{"formula": "bilayer of boron phosphide on MoSSe (S-Mo-Se from the bottom) in AbA Ab stacking", "case": "site order bottom to top, uppercase = anion, coherently strained layers", "xc": "optB86b-vdW", "remark": "not checked against measurements; sensitive to the choice of valence shells", "energy relative to AbA Bc stacking [meV per unit cell]": 46.93, "interlayer spacing between the facing atomic planes [Å]": 3.683}